Simulation summary

Within r2SCAN-D4//ωB97X-D3(BJ), the Br-loss channel forming AsOBr⁻ in DEA to gaseous AsOBr2 (remark: not checked against measurements) is found to have a 0 K thermochemical threshold energy of -0.77 eV.